Simulation summary

diamond cubic Si in Fd-3m, Al on Si's site next to a vacancy of Si, net spin 0 μB at charge +1 and 1 μB at charge 0
functional: r2SCAN meta-GGA
remark: such values missed their lab check
FWHM at 0 K of the luminescence from electron capture by a centre of charge +1: 0.05 eV

4H-SiC in P63mc, Pd on Si's site, on the hexagonal site of Si, net spin 3 μB at charge -1 and 2 μB at charge -2
functional: HISS
remark: such values missed their lab check
FWHM at 0 K of the luminescence from electron capture by a centre of charge -1: 0.36 eV
full width at half maximum of the emission band at 0 K for hole capture at charge -2: 0.35 eV

monoclinic HfO2, Ti dopant on a Hf site (Ti_{Hf}), net spin 0 μB at charge 0 and 1 μB at charge -1
functional: DD-r2SCAN
remark: such values missed their lab check
FWHM at 0 K of the luminescence from electron capture by a centre of charge 0: 0.61 eV

beta-Si3N4 in P63/m, Ir interstitial (Ir_{i}), net spin 1 μB at charge -2 and 0 μB at charge -3, in a metastable form at charge -2
functional: DD-r2SCAN
remark: one charge is never the lowest (negative U); such values missed their lab check
FWHM at 0 K of the luminescence from electron capture by a centre of charge -2: 0.55 eV
full width at half maximum of the emission band at 0 K for hole capture at charge -3: 0.50 eV